Calculated properties

PBE+U gives F$_{9}$Rb$_{3}$V$_{2}$ (P6$_{3}$/mmc) a lattice constant a of 6.170 Å and a lattice constant c of 15.10 Å. PBE+D3(BJ) predicts that SeS (P1) (P1 order with 33% unlike pairs) has an energy relative to the C2 order with 100% unlike pairs of -12.48 meV/atom. DFT-PBEsol predicts that Fe$_{2}$InRh$_{3}$ (P-3m1) ((11-20) plane strained biaxially by +1%) has a volume of 14.3 Å³/atom. DFT-r2SCAN predicts that HfO$_{7}$Sr$_{3}$Ti (I4mm) ((001) plane strained biaxially by +1.2%) has an energy relative to the unstrained cell of 3.641 meV/atom and a mean in-plane stress, positive in tension of 3.630 GPa.